r²SCAN run on amorphous In-Ga-O with In:Ga = 1:5, O atom (bonded to 3 Ga at 1.85 to 2.03 Å), pristine, quenched model 3 (remark: such values missed their lab check; a learned potential made the glass) finished: quadrupole coupling C_Q of ¹⁷O = 5.09 MHz, field-gradient asymmetry η = 0.88
r²SCAN run on amorphous Ga-Zn-O with Ga:Zn = 1:2, O atom (bonded to 1 Ga and 2 Zn; 3.56 Å from the defect) at an O vacancy holding two H (charge +2; as one H on metal and a hydroxyl; the missing O was bonded to 1 Ga and 3 Zn; nearest metals Zn at 1.7 Å, Zn at 2.0 Å, Zn at 2.9 Å, Ga at 3.0 Å and Zn at 3.1 Å) (remark: such values missed their lab check; a learned potential made the glass; includes a lasting rearrangement of the glass) finished: quadrupole coupling C_Q of ¹⁷O = 3.75 MHz, field-gradient asymmetry η = 0.63